Formula; Symmetry; System; Method; Result
HfTiO4; P-421m; +0.8% biaxial strain in the (001) plane; PET-MAD-S 1.6 (machine-learned potential); "strain energy per atom 1.640 meV per atom; mean in-plane stress (negative in compression) 2.827 GPa"
cadmium(II) bromide (CdBr2); -; ultrathin sheet, in-plane uniaxial ε = +2%, ⊥ shortest lattice translation, other dimensions kept constant; MACE-MPA-0+D3(BJ) (machine-learned potential); "strain energy per atom 1.399 meV per atom; uniaxial membrane stress (negative in compression) 0.471 N/m"
TiZr3S4Se4; P3m1; +1% uniaxial strain along [1-100]; MACE-MPA-0+D3(BJ) (machine-learned potential); "strain energy per atom 0.836 meV per atom; σ_uniaxial (tensile > 0) 1.170 GPa"
rhombohedral HgCd3Zn4Te8; R3m, no. 160; shear strain of +2.4% between the [0001] and [1-100] directions; MACE-MPA-0 (machine-learned potential); "strain energy per atom 0.784 meV per atom; tangential stress 0.317 GPa"
trigonal CsHgTlCl6; P312, no. 149; [11-20] axis strained uniaxially by +1%; PET-MAD-S 1.6 (machine-learned potential); "strain energy per atom 0.109 meV per atom; σ_uniaxial (tensile > 0) 0.099 GPa"
beta-TaNO; P21/c; +0.75% shear strain between [001] and [010]; r2SCAN; "strain energy per atom 0.216 meV per atom; tangential stress 0.861 GPa"
hexagonal LuAgO2; P63/mmc, no. 194; shear strain of +3.38% between the [0001] and [1-100] directions; r2SCAN; "strain energy per atom 0.418 meV per atom; tangential stress 0.282 GPa"
orthorhombic Sc5Sb4S; Immm, no. 71; [010] axis strained uniaxially by -0.8%; PET-MAD-S 1.6 (machine-learned potential); "strain energy per atom 0.771 meV per atom; σ_uniaxial (tensile > 0) -1.269 GPa"
antiperovskite Sc3InN; -; [001] axis strained uniaxially by +1.5%; MACE-MPA-0 (machine-learned potential); "strain energy per atom 1.788 meV per atom; σ_uniaxial (tensile > 0) 2.119 GPa"
AuIn2; Fm-3m; +1.8% shear strain between [001] and [110]; PET-MAD-S 1.6 (machine-learned potential); "strain energy per atom 0.386 meV per atom; tangential stress 0.299 GPa"
SiO2; Fd-3m; +3% uniaxial strain along [111]; r2SCAN; "strain energy per atom 10.11 meV per atom; σ_uniaxial (tensile > 0) 6.614 GPa"
SrCoPdO6; P-31m; -1% uniaxial strain along [0001]; PET-OMat-S (machine-learned potential); "strain energy per atom 0.323 meV per atom; σ_uniaxial (tensile > 0) -0.794 GPa"